Computed values

ZnIr₂Cr in P4/mmm, no. 123; r2SCAN; shear modulus 110 GPa; Young's modulus 286 GPa; Poisson ratio 0.30; density 15.3 g/cm³; hydrostatic bulk modulus 233 GPa; universal anisotropy index 1.2